Computed values

* La$_3$CoSn (Pm$\bar{3}$m, no. 221), (111) in-plane biaxial strain of +0.8%: PBEsol+DMFT largest lasting magnetic moment of any d shell in the paramagnetic regime 0.056 Bohr magnetons, largest instantaneous d-shell magnetic moment 1.372 Bohr magnetons, quasiparticle mass enhancement 1.036
* Ta$_2$V$_4$CN$_2$ (C2, no. 5): PBEsol+DMFT largest lasting magnetic moment of any d shell in the paramagnetic regime 0.168 Bohr magnetons, largest instantaneous d-shell magnetic moment 1.816 Bohr magnetons, quasiparticle mass enhancement 1.241
* Ni$_3$SnN (Pm$\bar{3}$m, no. 221), +3% biaxial strain in (111), no Poisson relaxation: PBEsol+DMFT largest lasting magnetic moment of any d shell in the paramagnetic regime 0.085 Bohr magnetons, largest instantaneous d-shell magnetic moment 1.026 Bohr magnetons, quasiparticle mass enhancement 1.371
* Nb$_2$CSb (P6$_3$/mmc, no. 194), lattice parameters set to Hf$_2$CSb values: PBEsol+DMFT largest lasting magnetic moment of any d shell in the paramagnetic regime 0.109 Bohr magnetons, largest instantaneous d-shell magnetic moment 1.709 Bohr magnetons, quasiparticle mass enhancement 1.092
* MoV2S6 (R-3), +2.4% uniaxial strain along [11-20]: PBEsol+DMFT largest lasting magnetic moment of any d shell in the paramagnetic regime 0.410 Bohr magnetons, largest instantaneous d-shell magnetic moment 1.858 Bohr magnetons, quasiparticle mass enhancement 1.336
* VCu3 (I4/mmm): PBEsol+DMFT largest lasting magnetic moment of any d shell in the paramagnetic regime 1.424 Bohr magnetons, largest instantaneous d-shell magnetic moment 2.482 Bohr magnetons, quasiparticle mass enhancement 2.201
* Mg3Mn3Se4Te2 (P3m1): PBEsol+DMFT (remark: not the ground state) largest lasting magnetic moment of any d shell in the paramagnetic regime 4.830 Bohr magnetons, largest instantaneous d-shell magnetic moment 4.848 Bohr magnetons
* HfVB$_4$ (Pmma, no. 51), 2/2 SL: PBEsol+DMFT largest lasting magnetic moment of any d shell in the paramagnetic regime 0.343 Bohr magnetons, largest instantaneous d-shell magnetic moment 1.820 Bohr magnetons, quasiparticle mass enhancement 1.297
* YTiInGa (F$\bar{4}$3m, no. 216): PBEsol+DMFT (remark: not the ground state) largest lasting magnetic moment of any d shell in the paramagnetic regime 0.998 Bohr magnetons, largest instantaneous d-shell magnetic moment 1.861 Bohr magnetons, quasiparticle mass enhancement 1.861
* Ti$_2$Co (I4/mmm, no. 139), pressurized to 2 GPa: PBEsol+DMFT largest lasting magnetic moment of any d shell in the paramagnetic regime 0.322 Bohr magnetons, largest instantaneous d-shell magnetic moment 1.650 Bohr magnetons, quasiparticle mass enhancement 1.421
* MnCoNi$_4$ (Pmm2, no. 25), pressurized to 20 GPa: PBEsol+DMFT largest lasting magnetic moment of any d shell in the paramagnetic regime 2.866 Bohr magnetons, largest instantaneous d-shell magnetic moment 3.217 Bohr magnetons
* MoVFeAl (P4mm, no. 99), lattice parameters set to MoMnFeAl values: PBEsol+DMFT largest lasting magnetic moment of any d shell in the paramagnetic regime 0.806 Bohr magnetons, largest instantaneous d-shell magnetic moment 1.982 Bohr magnetons, quasiparticle mass enhancement 1.709
* VWGe$_2$Si$_2$ (P4mm, no. 99): PBEsol+DMFT largest lasting magnetic moment of any d shell in the paramagnetic regime 0.188 Bohr magnetons, largest instantaneous d-shell magnetic moment 1.842 Bohr magnetons, quasiparticle mass enhancement 1.142
* ScMn$_2$Si$_2$ (I4/mmm, no. 139), lattice parameters set to DyMn$_2$Si$_2$ values: PBEsol+DMFT largest lasting magnetic moment of any d shell in the paramagnetic regime 1.909 Bohr magnetons, largest instantaneous d-shell magnetic moment 2.589 Bohr magnetons
* Cr$_3$W$_5$ (Im$\bar{3}$m, no. 229): PBEsol+DMFT largest lasting magnetic moment of any d shell in the paramagnetic regime 0.096 Bohr magnetons, largest instantaneous d-shell magnetic moment 1.840 Bohr magnetons, quasiparticle mass enhancement 1.148
* L12 TiAl3 (Pm-3m), -0.5% uniaxial strain along [110]: PBEsol+DMFT largest lasting magnetic moment of any d shell in the paramagnetic regime 0.177 Bohr magnetons, largest instantaneous d-shell magnetic moment 1.656 Bohr magnetons, quasiparticle mass enhancement 1.131